| crystal | functional | remark | result |
|---|---|---|---|
| the gas-phase ligand exchange CrO2Cl2 + AlH3 → CrH(O)2Cl + AlH2Cl | r²SCAN-D4//ωB97X-D3(BJ) | not checked against measurements | activation enthalpy at 298 K (from separated reactants, singlet path) -23.2 kJ/mol |
| the gas-phase reaction Al(CH3CH(CH2)CH3)2(CH2CHCH2) → Al(CH3CH(CH2)CH3)(CH2CHCH2)(CH3) + CH3CHCH2 | RPBE//PBE0-D3(BJ) | the same calculation in ωB97M-V missed its lab check on main-group barriers; a bond opens before this saddle, over an unknown barrier | activation enthalpy at 298 K (one step) 133.0 kJ/mol |
| gas-phase oxidative addition Ir(EtCp) + NH3 → IrH(EtCp)(NH2) | ωB97M-V//ωB97X-D3(BJ) | this method missed its lab check on activation energies; strong spin-orbit coupling is left out | activation enthalpy at 298 K (from separated reactants, singlet path) -73.9 kJ/mol |
| gas-phase reaction WEt6 + NH3 → WEt5(NH2) + C2H6 | ωB97M-V//PBE0-D3(BJ) | not checked against measurements; the barrier from the reactants' complex may be much higher | activation enthalpy at 298 K (one step, from separated reactants) 72.5 kJ/mol; Gibbs energy of activation at 298 K and 1 bar (one step, from separated reactants) 119 kJ/mol; Gibbs energy of activation at 500 K and 1 bar (one step, from separated reactants) 150 kJ/mol; Gibbs energy of activation at 700 K and 1 bar (one step, from separated reactants) 180 kJ/mol |
| the gas-phase reaction Zr(NMe2)4 + H2O → Zr(NMe2)3(OH) + HNMe2 | ωB97M-V//PBE0-D3(BJ) | not checked against measurements; the reactants first form a complex; the barrier from the reactants' complex may be much higher | activation enthalpy at 298 K (one step, from separated reactants) -29.7 kJ/mol; Gibbs energy of activation at 298 K and 1 bar (one step, from separated reactants) 18 kJ/mol; Gibbs energy of activation at 500 K and 1 bar (one step, from separated reactants) 49 kJ/mol; Gibbs energy of activation at 700 K and 1 bar (one step, from separated reactants) 80 kJ/mol |
| the gas-phase reaction Al(CH3)Cl2 → AlCl + CH3Cl | PBE0-D3(BJ) | the same calculation in ωB97M-V missed its lab check on main-group barriers | activation enthalpy at 298 K (one step) 417.5 kJ/mol; activation entropy at 298 K and 1 bar (one step) 16 J/(mol K) |
| gas-phase reaction NbO(NMe2)3 → Nb(O)H(NMe2)2 + MeN=CH2 | ωB97M(2)//PBE0-D3(BJ) | not checked against measurements | activation enthalpy at 298 K (one step) 191.4 kJ/mol |
| gas-phase reaction WO2(OiPr)2 → WO2H(OiPr) + Me2CO | ωB97M-V//PBE0-D3(BJ) | not checked against measurements | activation enthalpy at 298 K (one step) 173.5 kJ/mol; Gibbs energy of activation at 298 K and 1 bar (one step) 174 kJ/mol; Gibbs energy of activation at 500 K and 1 bar (one step) 173 kJ/mol; Gibbs energy of activation at 700 K and 1 bar (one step) 173 kJ/mol |